Calculated properties

compound & system & functional & remark & thermochemical onset at 0 K [eV] \\
\hline
reaction GeFCl$_{3}$(g) + e⁻ → GeCl$_{3}$⁺(g) + F(g) + 2e⁻ & - & CCSD(T)//ωB97X-D3(BJ) & not checked against measurements & 13.65 \\
the gas-phase ion-pair formation e⁻ + CF2=CFCH=CH2 → CH2CHCFCF⁺ (rearranged) + F⁻ + e⁻ & parent molecule: 1,1,2-trifluoro-1,3-butadiene & PBE0-D3(BJ)//ωB97X-D3(BJ) & not checked against measurements & 9.06 \\
Cl⁻ production by DEA to gas-phase Si$_{2}$Cl$_{6}$ with Si(SiCl$_{3}$)Cl$_{2}$ as the neutral fragment & - & B2GP-PLYP-D3(BJ)//ωB97X-D3(BJ) & not checked against measurements & 1.02 \\
the gas-phase dissociative ionization e⁻ + GaMe(OSiH3) → Ga(OSiH3)⁺ + CH3 + 2 e⁻ & - & PBE0-D3(BJ)//ωB97X-D3(BJ) & not checked against measurements & 10.36 \\
reaction SbF$_{4}$(g) + e⁻ → SbF$_{3}$⁺(g) + F(g) + 2e⁻ & - & r2SCAN-D4//ωB97X-D3(BJ) & not checked against measurements & 13.69 \\
O⁻ formation from gaseous TaOF$_{3}$ by electron-induced ion-pair dissociation, leaving TaF$_{3}$⁺ & - & r2SCAN-D4//ωB97X-D3(BJ) & not checked against measurements & 14.73 \\
the gas-phase dissociative electron attachment e⁻ + Ru(OH)3 → Ru(OH)2 + OH⁻ & - & CCSD(T)//ωB97X-D3(BJ) & not checked against measurements & 1.24 \\
gas-phase dissociative electron attachment e⁻ + In(vinyl)3 → In(vinyl)2 + C2H3⁻ & - & r2SCAN-D4//ωB97X-D3(BJ) & not checked against measurements & 2.32 \\
gas-phase ion-pair formation e⁻ + Mg(tBu)Cl → Mg(tBu)⁺ + Cl⁻ + e⁻ & - & B2GP-PLYP-D3(BJ)//ωB97X-D3(BJ) & not checked against measurements & 7.39 \\
Br⁻ production by DEA to gas-phase MoO$_{2}$ClBr with MoO$_{2}$Cl as the neutral fragment & - & PBE0-D3(BJ)//ωB97X-D3(BJ) & not checked against measurements & 0.35 \\
the gas-phase ion-pair formation e⁻ + Hf(SiH3)4 → Hf(SiH3)3⁺ (rearranged) + SiH3⁻ + e⁻ & - & r2SCAN-D4//ωB97X-D3(BJ) & not checked against measurements & 7.81 \\
the gas-phase dissociative ionization e⁻ + V(OiPr)3 → V(OiPr)2⁺ + OiPr + 2 e⁻ & - & B2GP-PLYP-D3(BJ)//ωB97X-D3(BJ) & not checked against measurements & 10.33 \\
the gas-phase dissociative ionization e⁻ + phenol → OPh⁺ + H + 2 e⁻ & - & CCSD(T)//ωB97X-D3(BJ) & - & 12.26 \\
gas-phase ion-pair formation e⁻ + Si2H5(NiPr2) → SiH3SiH2N(CH(CH3)2)CHCH3⁺ + CH3⁻ + e⁻ & parent molecule: (diisopropylamino)disilane & r2SCAN-D4//ωB97X-D3(BJ) & not checked against measurements & 8.35 \\
WOBr⁻ formation by electron attachment to gas-phase WO$_{2}$Br with loss of a neutral oxygen atom & - & ωB97M-V//ωB97X-D3(BJ) & not checked against measurements; a ground state's spin is unsure & 4.99 \\
the gas-phase dissociative ionization e⁻ + CH2=CMeCOOMe → CH3OCO⁺ + CH3CCH2 + 2 e⁻ & parent molecule: methyl methacrylate & CCSD(T)//ωB97X-D3(BJ) & - & 11.75 \\
gas-phase dissociative ionization e⁻ + MoCl(PMe3) → MoCl⁺ + PMe3 + 2 e⁻ & - & ωB97M-V//ωB97X-D3(BJ) & not checked against measurements & 9.59 \\
ionizing electron–molecule collision e + Co(C$_{2}$H$_{4}$) → C$_{2}$H$_{4}$ + Co⁺ + 2e in the gas phase & - & CCSD(T)//ωB97X-D3(BJ) & not checked against measurements; a ground state's spin is unsure & 8.39 \\
gas-phase dissociative electron attachment e⁻ + Ga(NEt2)3 → Ga(NEt2)2 + NEt2⁻ & - & ωB97M-V//ωB97X-D3(BJ) & not checked against measurements & 2.52 \\
gas-phase dissociative ionization e⁻ + SiH2(thf) → SiH2 + THF⁺ + 2 e⁻ & thf: tetrahydrofuran & PBE0-D3(BJ)//ωB97X-D3(BJ) & not checked against measurements & 10.05 \\
O⁻ + P channel in DEA to gaseous PO & - & B2GP-PLYP-D3(BJ)//ωB97X-D3(BJ) & not checked against measurements & 4.67 \\
gas-phase dissociative electron attachment e⁻ + AlH3(NEtMe2) → AlH3⁻ + NEtMe2 & - & CCSD(T)//ωB97X-D3(BJ) & not checked against measurements & 1.01 \\
gas-phase ion-pair formation e⁻ + InH2(NEt2) → InH2⁻ + NEt2⁺ (rearranged) + e⁻ & - & B2GP-PLYP-D3(BJ)//ωB97X-D3(BJ) & not checked against measurements & 6.49 \\
the gas-phase dissociative electron attachment e⁻ + SiHMe3 → SiHMe2⁻ + CH3 & - & B2GP-PLYP-D3(BJ)//ωB97X-D3(BJ) & not checked against measurements & 2.96 \\